Calculated properties

Calculations on the reaction CH3C(O)2CC(CH)O* → CH3C(O)O* + CHC(C)O* on Ru(10-15) with harmonic transition-state theory on r²SCAN+rVV10//rev-vdW-DF2 (remark: the same calculation in rev-vdW-DF2 missed its lab check on barriers) yield a log10 of the rate constant of the forward reaction in s⁻¹ at 200 °C of 6.2, a log10 of the rate constant of the forward reaction in s⁻¹ at 300 °C of 7.5, a log10 of the rate constant of the forward reaction in s⁻¹ at 400 °C of 8.4 and a base-10 logarithm of the per-site reverse rate constant in s⁻¹ at 300 °C and unit coverages of -3.9.